Simulation summary

ωB97M-V/SMD//B3LYP-D4 run on second transition state in the aqueous cleavage of the In-O bond of In(OH)F(H2O)-OIn(OH)2(H2O) (a cluster model of In2O3) by H2O2 (keeping its O-O bond), 3 further explicit waters, etchant at 1 mol/L, a path on which the metal first binds the new group; at this point: H transfer finished: bond order (Wiberg) of the In–O linkage to the departing fragment = 0.36, IAO charge on the central In atom = 1.59 e, charge of the departing O atom in the intrinsic atomic orbital basis = -0.91 e
LAK on r2SCAN geometries run on β-Ga2O3 (space group C2/m) doped with 3.2×10²¹ cm⁻³ Si (8.33% substitution on the Ga sublattice), periodic neutral impurity centers, 4 O in the first coordination shell, pristine r2SCAN lattice vectors, non-SOC calculation (remark: not checked against measurements) finished: Fermi level position above the CBM (pristine host, same electron density, compensating jellium) = 1.889 eV
RPBE run on Ni in Fm-3m, Mg_Ni at the 1/2⟨110⟩ edge dislocation, 1/2⟨110⟩(111) slip system, dislocation line along ⟨112⟩, one defect every 8.7 Å along the dislocation finished: shortest interatomic distance to Mg in the bulk crystal = 2.56 Å, q_Löwdin(Mg), bulk = 1.03 e, m_Hirshfeld(Mg) in the bulk = 0.05 μB
r2SCAN run on amorphous oxide with a metal composition of In:Ga:Zn = 1:4:1, O atom (bonded to 2 In, 1 Ga and 1 Zn; 3.52 Å from the defect) at interstitial H (charge +1; as a hydroxyl; nearest metals In at 2.5 Å, In at 2.7 Å, Ga at 3.0 Å, In at 3.2 Å and In at 3.3 Å) (remark: such values missed their lab check; a learned potential made the glass) finished: electric quadrupole coupling constant C_Q of the O-17 nucleus = -3.53 MHz, electric-field-gradient (EFG) asymmetry η = 0.54
HSE06 (relaxed in HSE06) run on O at an interstitial site in amorphous In-Ga-Zn oxide (In:Ga:Zn = 10:1:1 at. ratio), site of a peroxide dumbbell at defect charge 0, one O lying 2.00 Å from Zn and 2.14 Å from In, its partner 2.17 and 2.41 Å from two In atoms (remark: a learned potential made the glass; not checked against measurements, and a related check on crystals missed; one site in one model) finished: (0/2-) level relative to the valence band maximum = 1.49 eV
r2SCAN with spin–orbit coupling run on skutterudite LaPt4Ge12, at the r2SCAN equilibrium geometry finished: specific Sharvin conductance, (001) plane = 0.357 ×10¹⁵ S/m², specific Sharvin conductance, (110) plane = 0.369 ×10¹⁵ S/m², specific Sharvin conductance, (111) plane = 0.370 ×10¹⁵ S/m²
PBEsol + defect scattering theory run on Ir in Fm-3m, scandium at a substitutional site (remark: spin-orbit coupling would change it) finished: Δρ0/c in the dilute limit = 3.25 μΩ cm per at.%
transition-state theory on r2SCAN+rVV10 run on bare Mo(110), reaction Mo(MeCp)(CO)2(NO) → O* + C8H7MoNO2* (Mo(MeCp)(CO)2(NO) = dicarbonyl(methylcyclopentadienyl)(nitrosyl)molybdenum) at a full inhibitor layer of butanethiol (bound by BuSH → C4H9S* + ½ H2; 5.9 per nm²), 1.54 nm² cell, gas at 10 Pa (remark: not checked against measurements; from a constrained structure, not a true saddle; the final products' energy is unknown; the top may be a constrained point on the way into the layer; with estimated vibrations) finished: log10(net TOF / s⁻¹) at 150 °C, without competing reactions = -43.7, log10(net TOF / s⁻¹) at 250 °C, without competing reactions = -36.2, log10(net TOF / s⁻¹) at 350 °C, without competing reactions = -31.0
RPBE-D3//r2SCAN+rVV10 run on tBuCOOH adsorbed on α-cristobalite SiO2(101) with 2.4 OSiMe3 and 2.4 OH per nm², coverage 0.61 per nm², reacted: C6H13O2 (with CH3 from the surface, on Si) (remark: not checked against measurements; one of several forms of this termination; other products may be lower) finished: reactive adsorption energy E_ads vs. gas-phase adsorbate (more negative = stronger binding) = -0.97 eV
r2SCAN + T-matrix and Boltzmann transport run on α-Al2O3 in R-3c, hafnium at the aluminum position, +1 charge state, excluding phonon scattering by free carriers, isotropic average (remark: this method missed its lab check on dopants that give free carriers; the defect's scattering is probably a little low; may not be converged in the phonon mesh) finished: κ_lat(300 K) at a defect concentration of 1×10¹⁷ cm⁻³ = 39.5 W/mK, κL at room temperature with 1 × 10¹⁸ defects/cm³ = 39.0 W/mK, phononic thermal conductivity at room temperature with 1 × 10¹⁹ defects per cubic centimetre = 36.3 W/mK, phononic thermal conductivity at room temperature with 1 × 10²⁰ defects per cubic centimeter = 26.6 W/mK, κL at room temperature with 1 × 10²¹ defects/cm³ = 11.2 W/mK
LAK on r2SCAN geometries run on InGaZnO4 in a low-density amorphous state at 5.24 g/cm³, In atom (bonded to 5 O; 2.53 Å from the defect) at an O vacancy (charge 0; the missing O was bonded to 1 In, 1 Ga and 1 Zn; nearest metals Zn at 1.6 Å, Ga at 1.8 Å, In at 2.5 Å, Zn at 2.6 Å and In at 3.1 Å) (remark: such values missed their lab check, which had only other elements; a learned potential made the glass) finished: ¹¹⁵In quadrupolar coupling constant C_Q = -351 MHz
B2GP-PLYP-D3(BJ)//ωB97X-D3(BJ) run on gas-phase dissociative electron attachment e⁻ + SrMe2 → SrMe + CH3⁻ (remark: not checked against measurements) finished: thermodynamic energy threshold E_thr at 0 K = 1.92 eV
r2SCAN ΔSCF on r2SCAN+rVV10 geometries run on (-111)-oriented monoclinic HfO2 after surface hydroxylation (2.3 × 10¹⁴ terminal and 2.3 × 10¹⁴ bridging OH groups/cm²), Cl atom (bonded to Mo) of intact adsorbed MoO2Cl2, coverage = 0.76/nm2 (remark: its lab check passed, but had no case like this) finished: Cl 2p3/2 binding energy (referenced to the vacuum level of the adsorbate-free surface, calibrated to one measured line) = 204.04 eV
r2SCAN+rVV10 run on monoclinic HfO2 (P21/c) alloyed with Ge at 25% of the metal sites, no applied stress, one SQS realization with cell contents Hf24Ge8O64 (remark: not checked against measurements; the monoclinic phase is strongly distorted) finished: polycrystalline bulk modulus in the Hill approximation = 208 GPa, Hill-averaged shear modulus = 79 GPa
RPBE//rev-vdW-DF2 run on CH2OH adsorbate on NiSi2(111), Si-terminated (remark: the same calculation in rev-vdW-DF2 missed its lab check) finished: formation energy relative to CH4(g), H2O(g) and H2(g) = 1.37 eV
HSE06 on r2SCAN+rVV10 geometries run on Ge:ZrO2, monoclinic P21/c, with Ge on 6.25% of cation sites and uncompensated V_O on 1.56% of O sites, no applied stress, one SQS realization with cell contents Zr30Ge2O63 (remark: not checked against measurements) finished: calculated Eg (counting any defect levels) = 3.54 eV
RPBE run on Al in Fm-3m, (111)[11-2] shear with a fixed superimposed hydrostatic pressure of 4 GPa, other stresses relaxed to their hydrostatic values, stress and strain in excess of the hydrostatic preload (remark: past the first instability in r2SCAN) finished: shear force per unit deformed area at 17.5% shear strain = 3.68 GPa, shear force per unit deformed area at 19.3% shear strain = 3.75 GPa, shear force per unit deformed area at 21% shear strain = 3.69 GPa, shear force per unit deformed area at 22.8% shear strain = 3.54 GPa, shear force per unit deformed area at 24.5% shear strain = 3.31 GPa
transition-state theory on r2SCAN+rVV10 run on amorphous TiO2 with 4.1×10¹⁴ OH/cm², H2 adsorbed on a full inhibitor layer of butylphosphonic acid (bound by BuPO3H2 + OH* → PC4H10O3* + H2O; 3.4 per nm²), 1.46 nm² surface unit cell, gas-phase pressure of 10 Pa (remark: this method missed its lab check on layers' densities and losses; one patch of a glass that a learned potential made) finished: log10(θ) at adsorption-desorption equilibrium for the intact molecule, 250 °C, reactions ignored = -6.9
PBE0-D3(BJ)//ωB97X-D3(BJ) run on gas-phase dissociative ionization e⁻ + Ir(allyl)(CO)3 → Ir(CO)3 + allyl⁺ + 2 e⁻ (remark: not checked against measurements) finished: thermodynamic energy threshold E_thr at 0 K = 10.98 eV
PBEsol run on W2N (fcc metal with ordered N in half of its octahedral holes)(001) / fcc Rh(111) junction, bottom layer named first, 5:15 surface-cell coincidence, residual strain ≤ 1.5%, close-packed rows at 4° to those of the preceding crystal (remark: the same calculation in r2SCAN missed its lab check; an idealized interface) finished: work of adhesion per unit area for rhodium atop W2N = 4.29 J m-2
r2SCAN+rVV10 run on Mg and Sn co-doped wurtzite AlN (16.7% and 16.7% of cation sites, respectively), no applied stress, one SQS realization with cell contents Al32Mg8Sn8N48 finished: effective coordination of Al atoms = 3.9, average length of bonds to Al = 1.900 Å, effective coordination of Mg atoms = 3.9, average length of bonds to Mg = 2.053 Å, effective coordination of Sn atoms = 3.9, average length of bonds to Sn = 2.048 Å
CCSD(T)//ωB97X-D3(BJ) run on gas-phase DEA reaction e⁻ + LaS → La⁻ + S (remark: not checked against measurements; an atom's spin-orbit lowering may be too small) finished: thermodynamic energy threshold E_thr at 0 K = 5.30 eV
RPBE run on interstitial H at the Σ5 (310)[001] symmetric tilt grain boundary in θ-CuAl2, area per solute atom of 0.91 nm² (remark: not checked against measurements) finished: minimum segregation energy over all sites, referenced to an interstitial site in bulk CuAl2 (negative = attractive) = 0.04 eV
r2SCAN on r2SCAN+rVV10 geometries run on Si3N4(0001) (β phase, NH2: 6.0 nm⁻², NH: 6.0 nm⁻²), reacted XeF2 (split into Xe (with no bond to the surface), F (with no bond to the surface) and F (on Si)), coverage = 0.67/nm2 (remark: other products may be lower) finished: change in the vacuum energy level from the adsorbate-free to the adsorbate-covered surface = 1.01 eV